First-principles data

crystal & case & method & remark & ⁶⁷Zn NMR quadrupolar coupling parameter C_Q [MHz] & EFG asymmetry parameter η \\
\hline
amorphous InGaZnO$_{4}$ (a-InGaZnO$_{4}$) & Zn atom (bonded to 5 O; 3.08 Å from the defect) at an O vacancy holding one H (charge +1; as H on metal; the missing O was bonded to 1 In, 1 Ga and 2 Zn; nearest metals Ga at 2.0 Å, Zn at 2.2 Å, Zn at 2.4 Å, In at 3.0 Å and Ga at 3.1 Å) & r2SCAN meta-GGA & such values missed their lab check; a learned potential made the glass; the sign means little, as η is near 1 & -14.3 & 0.99 \\